Calculated properties

AlIrSi [Aea2], temperature: 300, carriers: holes, doping: 19
functional: r2SCAN
mobility of holes at 300 K by AMSET along the second-best axis: 1405 cm²/(V s)
share of polar phonons in the pure crystal's scattering of holes at 300 K: 98 %
rate at which polar phonons scatter holes in the pure crystal at 300 K: 8.1 per ps
mobility with 10¹⁹ holes per cm³ at 300 K by AMSET: 899 cm²/(V s)
conductivity with 10¹⁹ holes per cm³ at 300 K by AMSET: 1440 S/cm
peak power factor with holes at 300 K by AMSET along the best axis: 11.5 μW/(cm K²)

Al2GeO5 [Cmcm], temperature: 300, carriers: holes, doping: 19
functional: r2SCAN
mobility of holes at 300 K by AMSET along the second-best axis: 8 cm²/(V s)
share of polar phonons in the pure crystal's scattering of holes at 300 K: 98 %
rate at which polar phonons scatter holes in the pure crystal at 300 K: 66.4 per ps
mobility with 10¹⁹ holes per cm³ at 300 K by AMSET: 7 cm²/(V s)
conductivity with 10¹⁹ holes per cm³ at 300 K by AMSET: 12 S/cm
peak power factor with holes at 300 K by AMSET along the best axis: 24.0 μW/(cm K²)